Computed values

1. aqueous [Co(C2H8N2)3]²⁺, octahedral, quartet, ligand bound by 6 amine N; ligand, in any protonation state: ethylenediamine: ωB97M-V/SMD//B3LYP-D4 with no outer waters Wiberg bond order from Co to the ligand's amine N 0.18